First-principles data

| crystal | system | theory | remark | result |
|---|---|---|---|---|
| amorphous InGaZnO4 quenched at 3 K/ps | Ga atom (bonded to 4 O; 2.83 Å from the defect) at an O vacancy (charge +2; the missing O was bonded to 1 In, 2 Ga and 1 Zn; nearest metals In at 2.2 Å, Zn at 2.4 Å, Ga at 2.5 Å, Ga at 2.8 Å and In at 3.1 Å) | r²SCAN | not checked against measurements; a learned potential made the glass; without the cell's charged background, about 0.2 eV higher per unit of positive charge; with the core hole its sign may differ | initial-state Ga 1s core-level binding energy shift relative to the Ga average in the defect-free film 0.15 eV; initial-state ΔBE(Ga 1s) vs. the same atom without the defect 0.18 eV |
| atomic Co adsorbed on Co/Si-terminated CoSi2(110) | surface cell area 1.21 nm² | optB88-vdW//rev-vdW-DF2 | not checked against measurements; lies above a mixture of thinner and denser layers in rev-vdW-DF2 | adlayer formation energy per adsorbate at 7.4/nm², with bulk Co as the reference state -0.22 eV; adlayer formation energy per adsorbate at 12.4/nm², with bulk Co as the reference state 0.19 eV |